(101) surface of α-cristobalite SiO2 with a single-silanol density of 4.9 nm⁻², C atom (in C12H31MoN4; bonded to N and 3 C; C-N 1.48 Å, C-C 1.52 to 1.53 Å) of the adsorbed product of the step O-H* + Mo(NtBu)2(NMe2)2 → O-Mo(NtBu)(NHtBu)(NMe2)2*, coverage = 0.61/nm2 | r2SCAN ΔSCF on r2SCAN+rVV10 geometries (remark: not checked against measurements; the product may have lower forms) | core-level C 1s binding-energy shift (relative to C bonded to N and 3 C in gaseous Mo(NtBu)2(NMe2)2): 0.11 eV | initial-state part of the C 1s shift (relative to C bonded to N and 3 C in gaseous Mo(NtBu)2(NMe2)2): 0.60 eV | final-state (screening) part of the C 1s shift (relative to C bonded to N and 3 C in gaseous Mo(NtBu)2(NMe2)2): -0.49 eV
Ir(111), with a quarter layer of O in fcc hollows (2×2), C atom (in C2H5; bonded to 3 H and C; one of 2 alike) of reacted GaEt3 (split into C2H5Ga (on Ir and O), C2H5 (on O) and C2H5 (on Ir)), coverage 0.98 per nm² | PBEsol ΔSCF on r2SCAN+rVV10 geometries (remark: not checked against measurements; other products may be lower) | C 1s XPS chemical shift from C bound to 3 H and one C in gas-phase Ga(C2H5)3, with the work function of the surface before adsorption added: -1.09 eV
bare α-Al2O3(0001), C atom (bonded to H, O and 2 C; one of 4 alike) of intact adsorbed Ti(OiPr)4, coverage 0.73 per nm² | PBEsol ΔSCF on r2SCAN+rVV10 geometries (remark: not checked against measurements) | core-level C 1s binding-energy shift (relative to C bonded to H, O and 2 C in gaseous Ti(OiPr)4): -0.29 eV
adsorbate-free Mo (110) facet, C atom (in CO; bonded to O, and to 3 Mo of the surface) of reacted tricarbonyl(2,3-dimethylbutadiene)ruthenium (split into C8H10O2Ru (on Mo) and CO (on Mo)), coverage = 0.89/nm2 | RPBE ΔSCF on r2SCAN+rVV10 geometries (remark: not checked against measurements; other products may be lower) | C 1s core-level shift (CLS), vacuum-referenced by adding the adsorbate-free surface's work function, from the C with bonded neighbors O and Ru in gaseous Ru(dmbd)(CO)3: -3.44 eV
clean (001) face of HfO2 in the monoclinic phase, C atom (in C5H7O2; bonded to H and 2 C) of reacted acetylacetone (enol) (split into C5H7O2 (on Hf) and H (on O)), coverage = 0.95/nm2 | r2SCAN ΔSCF on r2SCAN+rVV10 geometries (remark: not checked against measurements; the surface is metastable, as it has a lower form; other products may be lower) | shift in carbon 1s binding energy from that of carbon bonded to hydrogen and 2 carbon atoms in acetylacetone vapour: 0.39 eV | initial-state part of the C 1s shift (relative to C bonded to H and 2 C in gaseous Hacac): 1.59 eV | final-state (screening) part of the C 1s shift (relative to C bonded to H and 2 C in gaseous Hacac): -1.20 eV
(2×2)-O/Ru(0001) (0.25 ML, hcp hollow), C atom (bonded to H and 2 C; one of 4 alike) of intact adsorbed benzotriazole, coverage = 0.99/nm2 | PBEsol ΔSCF on r2SCAN+rVV10 geometries (remark: not checked against measurements) | core-level C 1s binding-energy shift (relative to C bonded to H and 2 C in gaseous benzotriazole, 1.38 and 1.40 Å from its heavy neighbours, after adding the adsorbate-free surface's work function): -1.32 eV
adsorbate-free Rh (111) facet, C atom (in C2H5; bonded to 2 H and C, and to Rh of the surface) of the adsorbed product of the step ZnEt2 → ZnEt* + Et*, coverage = 1.01/nm2 | RPBE ΔSCF on r2SCAN+rVV10 geometries (remark: not checked against measurements; the product may have lower forms) | C 1s core-electron binding energy shift (ΔCEBE) from C bonded to 3 H and C in an isolated ZnEt2 molecule, with the adsorbate-free slab's work function added: -2.35 eV
pristine am-InGaZnO4 surface, C atom (bonded to 2 C and N) of intact adsorbed aniline, coverage = 0.86/nm2 | r2SCAN ΔSCF on r2SCAN+rVV10 geometries (remark: not checked against measurements; one small patch, and a learned potential made the glass) | C 1s XPS chemical shift with respect to aniline in the gas phase (C bonded to N and 2 C): 0.76 eV | initial-state part of the C 1s shift (relative to C bonded to N and 2 C in gaseous aniline): 1.98 eV | final-state (screening) part of the C 1s shift (relative to C bonded to N and 2 C in gaseous aniline): -1.22 eV